Computed values

* trigonal beryllium gold aluminum oxide Be2AuAlO4 [#164]: DFT-r2SCAN ΔH_f -2.52 eV per atom
* rhombohedral ZnGaAsS [#160]: DFT-r2SCAN ΔH_f -0.68 eV per atom
* Sr2Dy2CuAuTe6 [P21/m]: r2SCAN+rVV10 ΔH_f -1.40 eV per atom
* rhombohedral copper indium gallium silicide Cu37In3Ga6Si6 [#160]: DFT-r2SCAN ΔH_f -0.04 eV per atom
* monoclinic Ga5P3Se3 [#7]: r2SCAN+rVV10 ΔH_f -0.59 eV per atom
* monoclinic yttrium scandium iridium sulfide Y2ScIrS6 [#14]: DFT-r2SCAN ΔH_f -1.81 eV per atom
* orthorhombic B4CN2 [#74]: DFT-r2SCAN ΔH_f -0.56 eV per atom
* monoclinic copper hafnium oxide Cu3HfO4 [#12]: DFT-r2SCAN ΔH_f -1.71 eV per atom
* PbTi2SnW2O12 [C2]: DFT-r2SCAN ΔH_f -2.45 eV per atom
* cubic potassium barium bismuth oxide KBaBi2O6 [#225]: r2SCAN+rVV10 ΔH_f -1.73 eV per atom
* Si2Te3 [P1]: DFT-HSE06 ΔH_f -0.15 eV per atom [lab value: Si2Te3 (P-31c): formation enthalpy = -18.6 kcal/mol (298 K)]
* Ba3CdCo2O6 [Pnma]: r2SCAN+U ΔH_f -2.08 eV per atom
* orthorhombic NbWSi4N8 [#51]: DFT-r2SCAN ΔH_f -1.12 eV per atom
* tetragonal gadolinium copper oxide GdCuO2 [#141]: DFT-r2SCAN ΔH_f -2.41 eV per atom
* rhombohedral bismuth tin telluride Bi2Sn2Te3 [#166]: rev-vdW-DF2 ΔH_f -0.17 eV per atom
* BiAs [R3m]: r2SCAN+rVV10 ΔH_f -0.05 eV per atom
* rhombohedral CsTe2O6 [#166]: DFT-r2SCAN ΔH_f -1.32 eV per atom
* Na4Li2CaPdSc2O8 [P-1]: r2SCAN+rVV10 ΔH_f -2.42 eV per atom
* rhombohedral silver beryllium aluminum oxide AgBe3AlO5 [#160]: DFT-r2SCAN ΔH_f -2.63 eV per atom
* ThMn3NiP12 [R-3]: DFT-r2SCAN ΔH_f -0.53 eV per atom
* monoclinic ordered CuInSe1.5S0.5 [#5]: DFT-r2SCAN ΔH_f -0.58 eV per atom
* Ba2TiTa2O6(BO3)2 [R-3]: r2SCANh ΔH_f -3.16 eV per atom
* tetragonal scandium titanium nitride ScTi4N4 [#87]: DFT-r2SCAN ΔH_f -1.82 eV per atom
* trigonal titanium tin oxide Ti4Sn5O18 [#150]: DFT-r2SCAN ΔH_f -2.45 eV per atom
* tetragonal NbP2S8 [#118]: DFT-HSE06 ΔH_f -0.53 eV per atom
* monoclinic Zn8Si18O41(BO3)2 [#5]: DFT-r2SCAN ΔH_f -2.67 eV per atom
* Bi2O3 [C2/c]: r2SCANh ΔH_f -1.21 eV per atom [lab value: Bi2O3 (P21/c): formation enthalpy = -573.9 kJ/mol]
* cubic Sc4SbTe3 [#221]: DFT-r2SCAN ΔH_f -1.25 eV per atom
* Ta3N4 [I4/mmm]: r2SCAN+rVV10 ΔH_f -1.30 eV per atom
* monoclinic Cs2SrGeO4 [#14]: DFT-r2SCAN ΔH_f -2.22 eV per atom
* trigonal ordered Ga0.5Al0.5As [#156]: r2SCAN+rVV10 ΔH_f -0.51 eV per atom
* rock-salt lead telluride: DFT-HSE06 ΔH_f -0.47 eV per atom [lab value: formation enthalpy = -16.4 kcal/mol (298 K)]